Calculated properties

crystal & symmetry & system & theory & remark & formation enthalpy [eV] \\
\hline
Be2YNbSi2 & P-3m1, trigonal & neutral Be monovacancy, supercell size: 24 atoms, reference: pure elements & RPBE & doubtful: it includes the strain energy of another functional's geometry & 0.67 \\
Si2CGe & Pmn21 & neutral Si-on-C antisite, 32-atom cell, from the pure elements & DFT (PBE) & - & 0.33 \\
SnSi7 & P3m1, trigonal & neutral Si monovacancy (site 6 of 7), 32-atom simulation cell, Sn-rich chemical potentials & DFT (PBEsol) & - & 0.94 \\
SiGe & Cm, monoclinic & neutral antisite Si on the Ge sublattice (site 3 of 5), 30-atom simulation cell, Si-rich chemical potentials & MACE-MPA-0 (machine-learned potential) & - & 0.04 \\
CsLiSO4 & P63 & neutral S vacancy, 28-atom cell, from the pure elements & SevenNet-0 (machine-learned potential) & - & 14.01 \\
Mg2BVO6 & R3, rhombohedral & neutral F in an interstitial position, supercell size: 40 atoms, reference: pure elements & DFT (PBEsol) & - & 0.39 \\
NbSiC2 & R3m, rhombohedral & neutral antisite Nb on the Si sublattice, supercell size: 28 atoms, reference: pure elements & DFT (PBE) & - & -0.12 \\
Ge2Sb2Te5 & Cm & neutral Te vacancy (site 3 of 5), 36-atom cell, from the pure elements & DFT (PBEsol) & doubtful: it includes the strain energy of another functional's geometry & 1.40 \\
3C-SiC & - & neutral C monovacancy, 54-atom simulation cell, Si-rich chemical potentials & DFT (PBE) & - & 3.91 \\
Mg3Zn3S5Se & P3m1 & neutral Se vacancy, 48-atom cell, from the pure elements & r2SCAN+rVV10 & doubtful: it includes the strain energy of another functional's geometry & 3.97 \\
SnPb3SSe2Te & Pmmm & neutral Se vacancy, 32-atom cell, from the pure elements & DFT (PBEsol) & - & 2.14 \\
RhGe & Pnma & neutral Ge-on-Rh antisite, 32-atom cell, Ge-rich & r2SCAN meta-GGA & - & 0.80 \\